Calculated properties

CaMgSi2O6 in the amorphous state, one Ar atom, at rest in the lowest-energy site of one cell, centered 2.65 Å from the nearest atom of the pristine glass, shortest contact Ar–Ca 2.78 Å
functional: r2SCAN+rVV10
remark: a learned potential made the glass
net atomic charge on Ar (Bader): -0.02 e
displacement of the most displaced atom of the amorphous host: 0.19 angstrom
strain energy of the glass network: 0.18 eV

monoclinic ZrO2 [P21/c], Tc on Zr's site, charge -3, spin 1, about C1 symmetry, nucleus: Zr with 7 O at 2.13 to 2.30 Å and 1 Tc at 2.71 Å, 2.71 Å from the atom with the most spin
functional: hybrid DFT (HSE06)
remark: hardly checked against measurements for such a metal; this charge is never the stable one; the ground state is unsure; the isotropic part lacks core polarization
axial hyperfine parameter b of ⁹¹Zr (defined by A∥ = a + 2b): 1.73 MHz

m-hafnium dioxide, La on the Hf site complexed with W on the Hf site, charge -1, spin 1, about C1 symmetry, nucleus: La with 7 O at 2.24 to 2.45 Å, part of the defect, 3.36 Å from the atom with the most spin
functional: DD-PBE0 on HSE06 geometries
remark: hardly checked against measurements for such a metal; the isotropic part lacks core polarization
isotropic HFCC for lanthanum-139: 4.87 MHz
lanthanum-139 axial hyperfine parameter b (with A∥ = a + 2b): 0.57 MHz

amorphous SiO2 with 4.1 × 10¹⁴ OH groups/cm², reaction O-H* + O-Ti(C5H5)(NMe2)2* → (O)2Ti(C5H5)(NMe2)* + HNMe2 (later ligand exchange; following O-H* + TiCp(NMe2)3 → O-Ti(C5H5)(NMe2)2* + HNMe2; the grafted Ti is bonded to one O of the surface), simulation cell of area 1.45 nm²
functional: transition-state theory on rev-vdW-DF2//r2SCAN+rVV10
remark: r2SCAN+rVV10 missed its lab check on barriers; one patch of a glass that a learned potential made
log₁₀(k/s⁻¹) for barrier crossing at 100 °C: 9.5
log₁₀(k/s⁻¹) for barrier crossing at 200 °C: 10.2
log₁₀(k/s⁻¹) for barrier crossing at 300 °C: 10.6
log₁₀(k/s⁻¹) for barrier crossing at 400 °C: 10.9

Ge(100)-(2×1) saturated with coadsorbed SH and H (one of each per dimer, SH in a same-side arrangement along the row), etch step (*Ge)2(*GeH)Ge(SH) + HF(g) → (*Ge)2(*GeH)GeF + H2S(g) (HF replacing SH), the Ge whose 2.27 Å bond is severed, initially bonded to S (2.27 Å) and Ge (2.45, 2.46, 2.51 Å), simulation cell of 1.28 nm²
functional: transition-state theory on r2SCAN+rVV10
remark: this method missed its lab check on barriers
log10(r/s⁻¹) for barrier crossing per vacant site from the gas at 1 Torr and 25 °C: -7.7
log10(r/s⁻¹) for barrier crossing per vacant site from the gas at 1 Torr and 250 °C: -3.2
log10(r/s⁻¹) for barrier crossing per vacant site from the gas at 1 Torr and 600 °C: -0.7
log10 of the rate constant in s⁻¹ for reaction from the adsorbed state at 25 °C: -5.9
log10 of the rate constant in s⁻¹ for reaction from the adsorbed state at 250 °C: 2.0
log10 of the rate constant in s⁻¹ for reaction from the adsorbed state at 600 °C: 6.2

gaseous GeF2(NH2), name: amidodifluorogermanium
functional: G0W0@ωB97X-D3(BJ)//ωB97X-D3(BJ)
remark: not checked against measurements
binding energy of occupied level 1 counted down from the HOMO, degenerate levels counted once: 9.8 eV
binding energy of occupied level 2 counted down from the HOMO, degenerate levels counted once: 11.3 eV
binding energy of occupied level 3 counted down from the HOMO, degenerate levels counted once: 12.2 eV
binding energy of occupied level 4 counted down from the HOMO, degenerate levels counted once: 14.4 eV
binding energy of occupied level 5 counted down from the HOMO, degenerate levels counted once: 14.6 eV
binding energy of occupied level 6 counted down from the HOMO, degenerate levels counted once: 14.9 eV

β-phase Si3N4 (0001) surface with areal densities of 6.0 NH2/nm² and 6.0 NH/nm², band of the antisymmetric N-H stretch of weakly hydrogen-bonded NH2 bonded to Si (5 modes per cell) at the reacting site before the step Ru(dmbd)(CO)3 → Ru(dmbd)(CO)2* + CO (dmbd = 2,3-dimethylbutadiene), simulation cell of 1.5 nm²
functional: rev-vdW-DF2
remark: such values missed their lab check in r2SCAN+rVV10
intensity-weighted mean harmonic frequency: 3491 cm^-1

(001) face of silicon (2×1 structure, rest of the surface covered with H), band of the antisymmetric deformation of CH3 bonded to Si (2 modes per cell) at the reacting site after the step SiH3CH3(g) → SiH3* + CH3* (at the two atoms of one dimer (bare Si and bare Ge)), simulation cell of 2.4 nm²
functional: rev-vdW-DF2
remark: not checked against measurements; the product may have lower forms
absolute IR intensity A per cell (E-field perpendicular to the surface): 0.9 km/mol

AlI adspecies on the Al termination of NiAl(100)
functional: detailed balance with unit sticking on rev-vdW-DF2
remark: this method missed its lab check on binding energies
log10 of the desorption rate constant in s⁻¹ at 200 °C: -12.3
log10 of the desorption rate constant in s⁻¹ at 300 °C: -7.3
log10 of the desorption rate constant in s⁻¹ at 400 °C: -3.9

amorphous Ga-Zn mixed oxide with a molar Ga-to-Zn ratio of 1:5, Zn atom (bonded to 4 O; 3.35 Å from the defect) at interstitial H (charge -1; as H on metal; nearest metals Zn at 1.7 Å, Ga at 1.8 Å, Zn at 2.2 Å, Zn at 3.0 Å and Zn at 3.1 Å)
functional: HSE06 on r2SCAN geometries
remark: such values missed their lab check; a learned potential made the glass; usually not the lowest form at this charge
⁶⁷Zn quadrupolar coupling constant C_Q: 12.5 MHz

layered Ruddlesden-Popper perovskite Ba4Hf3O10, (001) film at -2% biaxial strain, space group Cmce, the ideal Ruddlesden-Popper cell's axes a ≤ b, single domain at 0 K and fixed strain
functional: DFT (LDA)
remark: not checked against measurements
Tr(ε_static)/3: 28.3
static dielectric constant perpendicular to the film: 27.0
total (electronic + ionic) dielectric constant along a: 29.0
static κ along the b axis: 29.0
static dielectric constant along c: 27.0

2H-aluminium nitride, C on the N site complexed with Li on the Al site, charge -2, spin 1/2, about C3v symmetry, nucleus: Al with 4 N at 1.90 to 1.94 Å, 2.8 Å from the atom with the most spin
functional: hybrid DFT (HSE06)
remark: the isotropic part lacks core polarization
smallest-magnitude principal component of A(²⁷Al): -6.70 MHz
²⁷Al principal hyperfine constant Aii (middle in magnitude): -9.32 MHz
²⁷Al principal hyperfine constant Aii (largest in magnitude): -9.32 MHz

splitting of adsorbed O2 into 2 adsorbed oxygen atoms on the silicon-terminated (112) face of tetragonal WSi2 already carrying 12.9 oxygen atoms per square nanometer, A = 1.24 nm²
functional: RPBE//rev-vdW-DF2
remark: the surface itself rearranges; the layer rearranges into a higher form than its reference, and a lower one may exist; may include a further rebuilding of the surface; any barrier to entering the layer is left out
ETS − E(gas-phase reactant): -1.39 eV

bare Co(0001), C atom (in C2H5N; bonded to 2 H and N, and to 2 Co of the surface) of the adsorbed product of the step NMe2* → MeN=CH2* + H* (earlier: NMe2 is adsorbed alone), coverage 1.19 per nm²
functional: PBEsol ΔSCF on r2SCAN+rVV10 geometries
remark: not checked against measurements; the product may have lower forms
core-level C 1s binding-energy shift (relative to C bonded to 3 H and N in gaseous HNMe2, after adding the adsorbate-free surface's work function): -1.32 eV

adsorbate-free RuO2(110), ordered monolayer of the alcohol C8H18O (R-OH → RO* + H*, R = octyl, H* on a surface anion)
functional: optB88-vdW on rev-vdW-DF2 geometries
remark: not checked against measurements; r2SCAN+rVV10's magnetism here may be an artefact; a small difference, which magnifies errors; at one density or more, without spin, though the layer may be magnetic
reaction energy per additional molecule as coverage goes from 2.55 to 3.40 nm⁻² (negative if favourable): -2.0 eV

3R-molybdenum(IV) sulfide [R3m], Er on the Mo site
functional: hybrid DFT (HSE06)
remark: not checked against measurements
q_max (stable charge states): 0.00 e